Simulation summary

orthorhombic GaSnON (space group Pca2<sub>1</sub>) | r²SCAN+rVV10 | electron affinity (EA) of a single layer: 2.86 eV | layer thickness between outermost atomic planes: 5.62 angstrom | interlayer spacing in the crystal: 8.76 angstrom | shortest distance between atoms in adjacent layers: 3.92 angstrom
rhombohedral Sb<sub>2</sub>Te<sub>3</sub> (space group R-3m) | r²SCAN+rVV10 | electron affinity (EA) of a single layer: 4.17 eV | layer thickness between outermost atomic planes: 7.38 angstrom | lattice strain on going from bulk to free-standing monolayer: -0.6 % | interlayer spacing in the crystal: 10.33 angstrom | shortest distance between atoms in adjacent layers: 3.88 angstrom
monoclinic BiTaF<sub>8</sub> (space group P2<sub>1</sub>/m) | r²SCAN+rVV10 | electron affinity (EA) of a single layer: 3.67 eV | layer thickness between outermost atomic planes: 6.54 angstrom | interlayer spacing in the crystal: 6.10 angstrom | shortest distance between atoms in adjacent layers: 2.64 angstrom
C12H12O6P2Pb (space group C2/c) | r²SCAN+rVV10 | electron affinity (EA) of a single layer: 1.17 eV | layer thickness between outermost atomic planes: 15.02 angstrom | interlayer spacing in the crystal: 15.33 angstrom | shortest distance between atoms in adjacent layers: 2.31 angstrom